| formula | symmetry | functional | N(E) within ~0.4 eV of EF [states/eV per atom] | spin polarisation near the Fermi level [%] | maximum spin magnetic moment on a single atom [μ_B] | experiment |
|---|---|---|---|---|---|---|
| FePd (iron palladium) | R-3m | LDA | 1.011 | -63.90 | 2.904 | FePd (CuAu (L1_0) type, ordered, P4/mmm): ordered moment = 2.9 μB (for Fe, extrapolated to 0 K, neutron diffraction and magnetization) |